Simulation summary

t-tellurium (0001), 14.0 Å film | BLYP | theoretical VBM–CBM gap: 0.00 eV; vs experiment: bulk Te (P3121): band gap 0.34 eV (300 K)
Sn2GePb (11-20) (P3m1, #156), 4.6 Å film | PBE | avg. NN distance r_NN: 2.735 Å | height difference between the highest and lowest nuclei in the film: 3.452 Å | shortest interatomic distance: 2.656 Å
Ni6MnSe8 (Fm-3m, #225), neutral V_Se (5-fold site), 30-atom cell | PBEsol | average DOS within approximately ±0.4 eV of the Fermi level: 0.834 states/eV per atom | spin polarization around the Fermi energy: 7.20 % | largest local spin magnetic moment μ_spin: 3.136 Bohr magnetons
PtIn2 (Fm-3m, #225), Sn_In, 1 in 16 | PET-OMAD-S (machine-learned potential) | substitution energy E_sub: -0.19 eV
Pt2Al3 (P-3m1, #164) | PBEsol | average DOS within approximately ±0.4 eV of the Fermi level: 0.190 states/eV per atom
hexagonal lanthanum(III) oxide (0001) (P-3m1, #164), 12.4 Å film | PBE+D4 | ionisation energy: 5.57 eV
Pb4SnS2Te3 (C2/m), neutral S-on-Pb antisite (next to 6 Te), 30-atom cell | PBEsol | mean outward relaxation of the nearest neighbours around the defect: -0.085 Å | maximum host-atom displacement: 0.236 Å
Al3N2As (Imm2), neutral As-on-N antisite, 30-atom cell, from the pure elements | MACE-MPA-0 (machine-learned potential) | defect formation energy: 3.47 eV
ordered ZrS1.5Se0.5 (P3m1, #156), I_S (site 1 of 3), 1 in 12 | PET-OMat-S+D3(BJ) (machine-learned potential) | substitution energy E_sub: 0.43 eV
Hf2Pt2Se3S5, free-standing 2D crystal | PET-MAD-S 1.6+D3(BJ) (machine-learned potential) | alloy formation energy referenced to the corresponding HfPtSe4 and HfPtS4 sheets: -14.46 meV atom⁻¹
MoWSSe3 (P3m1), neutral S-on-W antisite, 24-atom cell | optB88-vdW (remark: doubtful: the moment doesn't fit the electron count, so bands are partly filled on this k-mesh) | theoretical energy separation between the highest filled and lowest empty states: 0.000 eV
Pt2Si (Pnma), (010) surface, 7.3 Å film | PBEsol | avg. NN distance r_NN: 2.408 Å | height difference between the highest and lowest nuclei in the film: 5.692 Å | shortest interatomic distance: 2.377 Å